First-principles data

Compound  Symmetry  Case  Theory  Result
Na₄Li₈Sn₃Bi  Pm3̄m  -  r2SCAN, from the optical spectrum  plasma frequency of the Drude term 3.86 eV
CdGa₂SnP₄  P4̄2m  -  r²SCAN  calculated Eg 0.77 eV
SnNb₃O₈  Pmmm  -  r²SCAN  crystal density 6.10 g/cm³; decomposition energy (negative if stable) 144 meV per atom; cohesive energy 6.28 eV/atom; DOS at the Fermi level 0.33 per eV per atom
Ca₄DyO₅  I4/m  -  r²SCAN  compression modulus 127 GPa
TiNiSb(112̄0) surface  P6₃mc  no spin  r2SCAN+rVV10  work function 4.42 eV
ZnCr₂N₃(130) surface  Immm  -  r²SCAN  work function 4.50 eV
PbGe3O8  Cmmm  (100) surface  r²SCAN  E_vac − E_VBM 7.66 eV
Ir₂WO₆  P4₂/mnm  -  r2SCAN+U  average volume per atom 11.0 Å³ per atom
AlRh₂O₆  P4₂/mnm  -  r²SCAN  enthalpy of formation -1.52 eV/atom
KHg2AlTe4  C2221  -  r²SCAN  crystal density 5.84 g/cm³; decomposition energy (negative if stable) 45 meV per atom; cohesive energy 2.34 eV/atom
Sb2TeS2  Pnma  (201) surface  r2SCAN+rVV10  E_surf 0.23 J/m²
LaScPd₂Bi₂  R3m  temperature: 300, bands: hse06, doping: 20  Boltzmann transport in two models of scattering (r2SCAN's bands fitted to HSE06's, with spin-orbit coupling)  two-signed thermopower at room temperature -50 uV/K
InSiAsS  R3m  -  r2SCAN+rVV10  average volume per atom 24.6 Å³ per atom
zinc-blende Sn₀.₅Si₀.₅  -  temperature: 300  r²SCAN  lattice thermal conductivity κL in the c direction at room temperature from the phonon BTE with the r2SCAN functional 83.07 W/mK
Cu₂HgSiTe₄  Pmn2₁  temperature: 600, bands: hse06, carriers: holes, doping: 19  phonons at Γ and the response to a field (r2SCAN+rVV10)  εs (AMSET input) 15.1; effective POP energy 11 meV
Fe₃Co₄Si  Im3̄m  -  GGA-PBEsol  ρph(300 K) along the most conductive axis 9.48 μΩ-cm; average transport spin polarization P (phonon scattering only) 74 %; magnitude of the mean phonon-limited current spin polarization 74 %; phonon-limited current spin polarization P, maximized over direction 74 %